Calculated properties

* gaseous Mo(OOH)Cl3: r²SCAN-D4//ωB97X-D3(BJ) (remark: the singlet is spin-contaminated, so the true gap may be twice this) singlet energy relative to the triplet 39.0 kJ/mol